[PBE] As₃Ga₃In₂N₂ in Imm2, -1% axial strain in the [100] direction: E(ε) − E(0) = 0.742 meV per atom, tension-positive uniaxial stress = -1.148 GPa